iridium (Ir), (111) film, film thickness ~11 Å
functional: RPBE
density of states within about 0.2 eV of the Fermi level: 1.171 states/eV per atom

(001)-oriented CsBSe3 surface (space group P21/c), 12.2 Å thin film
functional: PBE+D3(BJ)
electron affinity: 2.79 eV

Zr2FeB2 (space group P4/mbm)
functional: PBE+D2
density of states within about 0.4 eV of the Fermi level: 0.422 states/eV per atom
spin polarisation near the Fermi level: 5.42 %
largest spin moment on one atom: 0.500 μB

zirconium titanate (ZrTiO4) (space group C2/m), (100) face, 5.1 Å thin film
functional: rigid-ion Morse (force field)
surface energy: 1.63 J/m2